DFT results

Crystal  Space group  Case  Theory  Electron work function [eV]
Cu₄MnTe₄(001) surface  I4̄2m, tetragonal  5.9 Å thick film  BEEF-vdW  4.81
Nb4AgSnC2  P-6m2  (11-20) surface, 6.3 Å film  HSE06  3.69
Rh₈Al(110) surface  I4/mmm, tetragonal  17.0 Å thick film  PBEsol  5.10
MoRhCo2  P3m1  (11-20) surface, 5.3 Å film  HSE06  4.20
Ta₂Te₂Se  C2/m, monoclinic  ultrathin sheet, layer number N = 1  SOGGA  4.74
VMo₄Si₃(101) surface  I4/mcm, tetragonal  8.6 Å thick film  PBEsol  4.41
Ti₂Nb₃N₅(001) surface  C2/m, monoclinic  19.4 Å thick film  r²SCAN+D3(BJ)-ATM  3.16
Fe₆PtPdNi₂(110) surface  P4mm, tetragonal  5.6 Å thick film  r²SCAN  4.63